K<sub>2</sub>LaBiTe<sub>4</sub> (No. 10) / r²SCAN+rVV10 / mean Bader charge on potassium atoms: 0.79 e / mean Bader charge on lanthanum atoms: 1.76 e / mean Bader charge on bismuth atoms: 0.92 e / mean Bader charge on tellurium atoms: -1.06 e
ZrNiCd (No. 63) / r2SCAN / mean Bader charge on zirconium atoms: 1.49 e / mean Bader charge on nickel atoms: -1.16 e / mean Bader charge on cadmium atoms: -0.33 e
VMo<sub>2</sub>Si (No. 131) / r2SCAN / mean Bader charge on vanadium atoms: 0.73 e / mean Bader charge on molybdenum atoms: 0.05 e / mean Bader charge on silicon atoms: -0.83 e
Ba2Sr3Au4 (P21/c) / r2SCAN / mean Bader charge on barium atoms: 1.17 e / mean Bader charge on strontium atoms: 1.29 e / mean Bader charge on gold atoms: -1.55 e
SrMg<sub>3</sub>TiN<sub>4</sub> (No. 88) / r2SCAN / mean Bader charge on strontium atoms: 1.49 e / mean Bader charge on magnesium atoms: 1.68 e / mean Bader charge on titanium atoms: 1.94 e / mean Bader charge on nitrogen atoms: -2.12 e
Sc<sub>6</sub>Ni<sub>5</sub>Al (No. 65) / r2SCAN / mean Bader charge on scandium atoms: 1.46 e / mean Bader charge on nickel atoms: -1.58 e / mean Bader charge on aluminum atoms: -0.88 e
Eu4N2HBr (R-3m) / r2SCAN / mean Bader charge on europium atoms: 1.34 e / mean Bader charge on nitrogen atoms: -1.88 e / mean Bader charge on hydrogen atoms: -0.78 e / mean Bader charge on bromine atoms: -0.82 e
NiRh<sub>2</sub>Zn<sub>3</sub> (No. 164) / r2SCAN / mean Bader charge on nickel atoms: -0.10 e / mean Bader charge on rhodium atoms: -0.55 e / mean Bader charge on zinc atoms: 0.40 e
RbK2CmV2O8 (No. 164) / r2SCAN / mean Bader charge on rubidium atoms: 0.89 e / mean Bader charge on potassium atoms: 0.86 e / ⟨q<sub>Bader</sub>⟩(Cm): 2.18 e / mean Bader charge on vanadium atoms: 2.24 e / mean Bader charge on oxygen atoms: -1.16 e
YAl<sub>5</sub> (No. 182) / r2SCAN / mean Bader charge on yttrium atoms: 1.41 e / mean Bader charge on aluminum atoms: -0.28 e
Ca<sub>2</sub>TiIr<sub>3</sub> (No. 194) / r2SCAN / mean Bader charge on calcium atoms: 1.32 e / mean Bader charge on titanium atoms: 1.37 e / mean Bader charge on iridium atoms: -1.34 e
Na<sub>2</sub>(NH<sub>3</sub>)<sub>8</sub>P<sub>3</sub>H<sub>3</sub> (No. 11) / r²SCAN+rVV10 / mean Bader charge on sodium atoms: 0.87 e / mean Bader charge on phosphorus atoms: 0.06 e / mean Bader charge on nitrogen atoms: -1.18 e / mean Bader charge on hydrogen atoms: 0.28 e